Simulation summary

Within r²SCAN ΔSCF on r²SCAN+rVV10 geometries, a surface N atom (bonded to 2 Si, and to Hf of the adsorbate; 1.5 Å below the adsorbate-free surface's top heavy atom) beside the adsorbed product of the step Hf-N-H* + SiH2Cl2 → Hf-N-SiH2Cl* + HCl (earlier: HfCl4 binds at N-H and loses Cl as HCl, then NH3 replaces the grafted group's Cl with NH2, releasing HCl (three times)) on β-Si3N4(0001) (6.0 NH2/nm², 6.0 NH/nm²) (coverage 0.67 per nm²) (remark: its lab check passed, but had no case like this; the product may have lower forms) is found to have a core-level N 1s binding energy (from the vacuum level of the adsorbate-free surface, calibrated to one measured line) of 399.66 eV, a core-level N 1s binding-energy shift (relative to the substrate's own line) of -0.76 eV, an initial-state part of the N 1s shift (relative to the substrate's own line) of -0.65 eV and a final-state (screening) part of the N 1s shift (relative to the substrate's own line) of -0.11 eV.
An N atom (in C6H19N3OTa; bonded to 2 C and Ta; N-C 1.46 Å, N-Ta 1.98 Å; one of 2 alike) of the adsorbed product of the step O-Ta(NMe2)4* + H2O → O-Ta(NMe2)3(OH)* + HNMe2 (earlier: Ta(NMe2)5 binds at O-H and loses NMe2 as HNMe2) on α-cristobalite SiO2(101) with 4.9 Q³ silanols/nm² (coverage 0.61 per nm²) was studied in PBEsol ΔSCF on r²SCAN+rVV10 geometries (remark: its lab check passed, but had no case like this; the product may have lower forms), where its core-level N 1s binding energy (from the vacuum level of the adsorbate-free surface, calibrated to one measured line) equals 404.17 eV.
An N atom (in C4H13N2Si; bonded to 2 C and Si) of reacted SiH(NMe2)3 (split into C4H13N2Si (on Al and N) and C2H6N (on Al)) on pristine AlN (10-10) facet (coverage 1.08 per nm²) was studied in HSE06 ΔSCF on r²SCAN+rVV10 geometries (remark: its lab check passed, but had no case like this; other products may be lower), where its core-level N 1s binding energy (from the vacuum level of the adsorbate-free surface, calibrated to one measured line) equals 403.53 eV and its core-level N 1s binding-energy shift (relative to the substrate's own line) equals 2.40 eV.
An N atom (in C4H12N2Si; bonded to 2 C and Si, and to Ru of the surface) of reacted SiH2(NMe2)2 (split into C4H12N2Si (on O and Ru) and 2 × H (on Ru)) on Ru(0001)-p(2×2)-O (θ = 1/4, hcp sites) (coverage 0.99 per nm²) was studied in r²SCAN ΔSCF on r²SCAN+rVV10 geometries (remark: its lab check passed, but had no case like this; other products may be lower), where its core-level N 1s binding energy (from the Fermi level, calibrated to one measured line) equals 398.65 eV.
Within r²SCAN ΔSCF on r²SCAN+rVV10 geometries, an N atom (in C8H27MoN4; bonded to H, 2 C and Mo; donating 2 H bonds to O; one of 3 alike) of reacted Mo(NMe2)4 (turned into C8H27MoN4 (with H3 from the slab, on O)) on TiN(111), with a full layer of O in the places of the next N, and H on one O in three (coverage 1.08 per nm²) (remark: its lab check passed, but had no case like this; an idealized termination; other products may be lower; the hole is probably overscreened in this small cell) is found to have a core-level N 1s binding energy (from the Fermi level, calibrated to one measured line) of 400.35 eV, a core-level N 1s binding-energy shift (relative to the substrate's own line) of 3.13 eV and a final-state (screening) part of the N 1s shift (relative to the substrate's own line) of 1.86 eV.
An N atom (bonded to C and W, and to Al of the surface) of intact adsorbed W(NtBu)2(NMe2)2 on bare α-Al2O3(0001) (coverage 0.73 per nm²) was studied in PBEsol ΔSCF on r²SCAN+rVV10 geometries (remark: its lab check passed, but had no case like this), where its core-level N 1s binding energy (from the vacuum level of the adsorbate-free surface, calibrated to one measured line) equals 403.02 eV.
Within PBEsol ΔSCF on r²SCAN+rVV10 geometries, an N atom (bonded to 2 H and C, and to Hf of the surface; donating an H bond to O) of intact adsorbed aniline on amorphous HfO2 surface at a coverage of 6.7 OH per nm² (coverage 0.84 per nm²) (remark: its lab check passed, but had no case like this; one small patch, and a learned potential made the glass) is found to have a core-level N 1s binding energy (from the vacuum level of the adsorbate-free surface, calibrated to one measured line) of 404.29 eV.
An N atom (bonded to 2 C and Sn; N-C 1.44 to 1.46 Å, N-Sn 2.06 Å; one of 2 alike) of intact adsorbed Sn(NMe2)4 on bare (100)-oriented silicon surface with asymmetric dimers in a primitive (2×2) pattern (coverage 0.85 per nm²) was studied in r²SCAN ΔSCF on r²SCAN+rVV10 geometries (remark: its lab check passed, but had no case like this; at best metastable, as a reacted form is lower), where its core-level N 1s binding energy (from the vacuum level of the adsorbate-free surface, calibrated to one measured line) equals 403.06 eV.
Within PBEsol ΔSCF on r²SCAN+rVV10 geometries, an N atom (in C6H18N3Sn; bonded to 2 C and Sn, and to Al of the surface) of reacted Sn(NMe2)4 (split into C6H18N3Sn (on Al and Ru) and C2H6N (on Al and Ru)) on pristine RuAl (110) facet (coverage 1.00 per nm²) (remark: its lab check passed, but had no case like this; other products may be lower) is found to have a core-level N 1s binding energy (from the Fermi level, calibrated to one measured line) of 398.15 eV.